DFT results

B2GP-PLYP-D3(BJ)//ωB97X-D3(BJ) run on gas-phase dissociation TiCp(NMe2)3 → TiCp(NMe2)2 + NMe2 (remark: not checked against measurements) finished: bond dissociation energy at 0 K = 3.08 eV
r2SCAN meta-GGA run on F on O's site in amorphous InGaZnO4 (cooled at 270 K/ps), at an O site originally bonded to Zn at 1.87 Å, Zn at 1.98 Å, In at 2.08 Å, In at 2.22 Å (remark: a learned potential made the glass; not checked against measurements; one site in one model; in a larger cell the conduction band may take its electrons; includes a lasting rearrangement of the glass) finished: transition level ε(+1/-1) measured down from the CBM = -0.88 eV
optB88-vdW//r2SCAN+rVV10 run on amorphous Si₃N₄ film surface with NH₂ and NH site densities of 4.3 and 4.3 nm⁻², respectively, tricarbonyl(trimethylenemethane)ruthenium adsorbed on a full inhibitor layer of dichlorodimethylsilane (bound by SiMe2Cl2 + H* → SiC2H6Cl* + HCl; 2.6 per nm²), less one molecule per cell,, A = 1.16 nm² per cell (remark: not checked against measurements; one patch of a glass that a learned potential made; the slab has a lower form) finished: ΔE_ads for the molecularly adsorbed state (negative = stable) = -0.80 eV
optB88-vdW//rev-vdW-DF2 run on CNH* → NH* + C* on Ru(0001) (remark: not checked against measurements) finished: Δ_rE for separately adsorbed species = -0.94 eV
rev-vdW-DF2 run on single Mn adatom on clean TiN(100) (remark: the same calculation in r2SCAN+rVV10 missed its lab check on barriers) finished: E_a for hopping along the fast-diffusion direction = 0.264 eV
HSE06+rVV10 on r2SCAN+rVV10 geometries run on isolated Pt atom on substrate-free 1H-MoS₂ single layer with a through-thickness S divacancy, one S atom missing from each face at the same lateral site (remark: the same calculation in r2SCAN+rVV10 missed its lab check) finished: −ΔE_ads at the most stable site, relative to the free atom = 5.37 eV, E_TS (through-sheet penetration, free atom = 0) = -2.72 eV, energy of the most strongly bound site measured from the adatom state on the pristine sheet = -2.49 eV, transition-state energy for passing through the sheet, relative to an adatom on the pristine sheet = 0.16 eV
r2SCAN-D4//ωB97X-D3(BJ) run on gas-phase dissociative electron attachment e⁻ + i-C4H10 → tBu + H⁻, parent molecule: isobutane (remark: not checked against measurements) finished: E_th (thermochemical, 0 K) = 3.10 eV
r2SCAN meta-GGA run on wurtzite Al₀.₆₇Sc₀.₃₃N with 8.33% B on the cation sublattice, fully relaxed, one Al₂₈Sc₁₆B₄N₄₈ SQS, lowest unconstrained polarization switching pathway found for 48 f.u. (remark: not checked against measurements) finished: ferroelectric switching barrier = 49.7 meV per formula unit